Computed values

compound & symmetry & functional & result \\
\hline
Li8GeO6 & P6_3cm & r2SCAN meta-GGA & largest coupling of a longitudinal thickness vibration 0.3 %; largest longitudinal piezoelectric strain coefficient 1.0 pC/N; largest longitudinal piezoelectric stress coefficient 0.17 C/m²; largest transverse coefficient e31,f of a clamped film 0.05 C/m²; largest longitudinal piezoelectric voltage coefficient 16.2 mV m/N; largest harvesting figure e31,f²/ε 0.0 GPa \\
Na3SCl & P6_3mc & r2SCAN+rVV10 & largest coupling of a longitudinal thickness vibration 11.6 %; largest longitudinal piezoelectric strain coefficient 20.7 pC/N; largest longitudinal piezoelectric stress coefficient 0.41 C/m²; largest longitudinal piezoelectric voltage coefficient 380.9 mV m/N; hydrostatic piezoelectric coefficient 9.0 pC/N; largest piezoelectric shear coefficient 22.5 pC/N \\
La4O2N2Se & R3m & r2SCAN meta-GGA & largest coupling of a longitudinal thickness vibration 12.8 %; largest longitudinal piezoelectric stress coefficient 2.35 C/m²; largest transverse coefficient e31,f of a clamped film 4.26 C/m²; largest harvesting figure e31,f²/ε 39.7 GPa; hydrostatic piezoelectric coefficient 3.2 pC/N; least principal strain coefficient in a field along the polar axis -2.2 pC/N \\
MgH2 & R3 & r2SCAN meta-GGA & largest coupling of a longitudinal thickness vibration 0.5 %; largest longitudinal piezoelectric strain coefficient 3.1 pC/N; largest longitudinal piezoelectric stress coefficient 0.16 C/m²; largest transverse coefficient e31,f of a clamped film 0.18 C/m²; largest longitudinal piezoelectric voltage coefficient 44.4 mV m/N; largest harvesting figure e31,f²/ε 0.5 GPa \\
CsIO3 & R3m & r2SCAN meta-GGA & largest coupling of a longitudinal thickness vibration 20.6 %; largest longitudinal piezoelectric strain coefficient 24.3 pC/N; largest longitudinal piezoelectric stress coefficient 0.73 C/m²; largest longitudinal piezoelectric voltage coefficient 331.4 mV m/N; hydrostatic piezoelectric coefficient 19.7 pC/N; largest piezoelectric shear coefficient 44.0 pC/N \\
PbZrO3 & R3c & r2SCAN meta-GGA & largest coupling of a longitudinal thickness vibration 38.4 %; largest longitudinal piezoelectric strain coefficient 56.5 pC/N; largest longitudinal piezoelectric stress coefficient 6.10 C/m²; largest transverse coefficient e31,f of a clamped film 3.06 C/m²; largest longitudinal piezoelectric voltage coefficient 69.3 mV m/N; largest harvesting figure e31,f²/ε 19.9 GPa \\
SrAlHO2 & Ima2 & r2SCAN meta-GGA & largest coupling of a longitudinal thickness vibration 14.7 %; largest longitudinal piezoelectric strain coefficient 17.7 pC/N; largest longitudinal piezoelectric stress coefficient 3.47 C/m²; largest transverse coefficient e31,f of a clamped film 1.65 C/m²; largest longitudinal piezoelectric voltage coefficient 42.9 mV m/N; largest harvesting figure e31,f²/ε 12.7 GPa \\
langasite-type Ga2Ba3Ge4O14 & - & r2SCAN meta-GGA & largest coupling of a longitudinal thickness vibration 0.9 %; largest longitudinal piezoelectric strain coefficient 4.1 pC/N; largest longitudinal piezoelectric stress coefficient 0.38 C/m²; largest transverse coefficient e31,f of a clamped film 0.55 C/m²; largest longitudinal piezoelectric voltage coefficient 43.4 mV m/N; largest harvesting figure e31,f²/ε 3.3 GPa \\
LiCaYN2 & P3m1 & r2SCAN+rVV10 & largest coupling of a longitudinal thickness vibration 9.9 %; largest longitudinal piezoelectric strain coefficient 22.0 pC/N; largest longitudinal piezoelectric stress coefficient 1.31 C/m²; largest transverse coefficient e31,f of a clamped film 1.83 C/m²; largest longitudinal piezoelectric voltage coefficient 139.0 mV m/N; largest harvesting figure e31,f²/ε 20.0 GPa \\
NaBaAlH6 & F-43m & r2SCAN meta-GGA & largest coupling of a longitudinal thickness vibration 2.6 %; largest longitudinal piezoelectric strain coefficient 11.3 pC/N; largest longitudinal piezoelectric stress coefficient 0.43 C/m²; largest transverse coefficient e31,f of a clamped film 0.43 C/m²; largest longitudinal piezoelectric voltage coefficient 88.8 mV m/N; largest harvesting figure e31,f²/ε 1.5 GPa \\
ZnInGaO4 & R3m & r2SCAN meta-GGA & largest coupling of a longitudinal thickness vibration 1.4 %; largest longitudinal piezoelectric strain coefficient 4.3 pC/N; largest longitudinal piezoelectric stress coefficient 0.66 C/m²; largest longitudinal piezoelectric voltage coefficient 37.0 mV m/N; hydrostatic piezoelectric coefficient 0.3 pC/N; largest piezoelectric shear coefficient 6.3 pC/N \\
BiLi3Br6 & R3 & r2SCAN meta-GGA & largest coupling of a longitudinal thickness vibration 0.3 %; largest longitudinal piezoelectric strain coefficient 3.5 pC/N; largest longitudinal piezoelectric stress coefficient 0.14 C/m²; largest longitudinal piezoelectric voltage coefficient 28.2 mV m/N; hydrostatic piezoelectric coefficient 9.2 pC/N; largest piezoelectric shear coefficient 8.3 pC/N \\
Ba2O3 & P4mm & r2SCAN meta-GGA & largest coupling of a longitudinal thickness vibration 0.1 %; largest longitudinal piezoelectric stress coefficient 0.10 C/m²; largest transverse coefficient e31,f of a clamped film 0.17 C/m²; largest harvesting figure e31,f²/ε 0.4 GPa; hydrostatic piezoelectric coefficient 2.1 pC/N; least principal strain coefficient in a field along the polar axis 0.1 pC/N \\
ZnCs4Ge3Cl12 & R3m & r2SCAN+rVV10 & largest coupling of a longitudinal thickness vibration 38.5 %; largest longitudinal piezoelectric stress coefficient 1.09 C/m²; largest transverse coefficient e31,f of a clamped film 0.70 C/m²; largest harvesting figure e31,f²/ε 2.9 GPa; hydrostatic piezoelectric coefficient 62.9 pC/N; least principal strain coefficient in a field along the polar axis 13.2 pC/N \\
Na2S4O6·2H2O & C2 & r2SCAN meta-GGA & largest coupling of a longitudinal thickness vibration 4.7 %; largest longitudinal piezoelectric stress coefficient 0.28 C/m²; largest transverse coefficient e31,f of a clamped film 0.22 C/m²; largest harvesting figure e31,f²/ε 0.9 GPa; hydrostatic piezoelectric coefficient 5.4 pC/N \\
WHfLi2O6 & R3 & r2SCAN meta-GGA & largest coupling of a longitudinal thickness vibration 8.9 %; largest longitudinal piezoelectric strain coefficient 12.5 pC/N; largest longitudinal piezoelectric stress coefficient 2.77 C/m²; largest transverse coefficient e31,f of a clamped film 2.00 C/m²; largest longitudinal piezoelectric voltage coefficient 34.4 mV m/N; largest harvesting figure e31,f²/ε 11.9 GPa \\
AlInCaS4 & I-4 & r2SCAN meta-GGA & largest coupling of a longitudinal thickness vibration 11.1 %; largest longitudinal piezoelectric strain coefficient 38.4 pC/N; largest longitudinal piezoelectric stress coefficient 0.87 C/m²; largest transverse coefficient e31,f of a clamped film 1.65 C/m²; largest longitudinal piezoelectric voltage coefficient 239.0 mV m/N; largest harvesting figure e31,f²/ε 18.4 GPa \\
Ag2K3Cl5 & Imm2 & r2SCAN+rVV10 & largest coupling of a longitudinal thickness vibration 18.8 %; largest longitudinal piezoelectric stress coefficient 0.83 C/m²; hydrostatic piezoelectric coefficient 16.2 pC/N \\
ZnLiNaCl4 & Pc & r2SCAN+rVV10 & largest coupling of a longitudinal thickness vibration 26.6 %; largest longitudinal piezoelectric stress coefficient 0.51 C/m²; largest transverse coefficient e31,f of a clamped film 0.61 C/m²; largest harvesting figure e31,f²/ε 6.2 GPa; largest coupling of a shear thickness vibration 49.3 % \\
WHfBa2O7 & Ama2 & r2SCAN+rVV10 & largest coupling of a longitudinal thickness vibration 6.9 %; largest longitudinal piezoelectric strain coefficient 9.3 pC/N; largest longitudinal piezoelectric stress coefficient 1.62 C/m²; largest transverse coefficient e31,f of a clamped film 0.65 C/m²; largest longitudinal piezoelectric voltage coefficient 49.5 mV m/N; largest harvesting figure e31,f²/ε 2.3 GPa \\
TlBi3O4Br2 & Amm2 & r2SCAN meta-GGA & largest coupling of a longitudinal thickness vibration 3.4 %; largest longitudinal piezoelectric strain coefficient 15.2 pC/N; largest longitudinal piezoelectric stress coefficient 0.49 C/m²; largest longitudinal piezoelectric voltage coefficient 104.9 mV m/N; hydrostatic piezoelectric coefficient 8.9 pC/N; largest piezoelectric shear coefficient 41.7 pC/N \\
β-B2O3 & Cmc21 & r2SCAN meta-GGA & largest coupling of a longitudinal thickness vibration 2.5 %; largest longitudinal piezoelectric strain coefficient 2.1 pC/N; largest longitudinal piezoelectric stress coefficient 0.75 C/m²; largest transverse coefficient e31,f of a clamped film 0.90 C/m²; largest longitudinal piezoelectric voltage coefficient 36.1 mV m/N; largest harvesting figure e31,f²/ε 14.3 GPa \\
Nb2BiTbO8 & P2 & r2SCAN meta-GGA & largest coupling of a longitudinal thickness vibration 0.8 %; largest longitudinal piezoelectric strain coefficient 4.2 pC/N; largest longitudinal piezoelectric stress coefficient 0.65 C/m²; largest transverse coefficient e31,f of a clamped film 0.70 C/m²; largest longitudinal piezoelectric voltage coefficient 17.8 mV m/N; largest harvesting figure e31,f²/ε 2.1 GPa \\
K2NbO4H & Cc & r2SCAN meta-GGA & largest coupling of a longitudinal thickness vibration 43.5 %; largest longitudinal piezoelectric strain coefficient 58.8 pC/N; largest longitudinal piezoelectric stress coefficient 5.40 C/m²; largest transverse coefficient e31,f of a clamped film 3.52 C/m²; largest longitudinal piezoelectric voltage coefficient 90.6 mV m/N; largest harvesting figure e31,f²/ε 21.3 GPa \\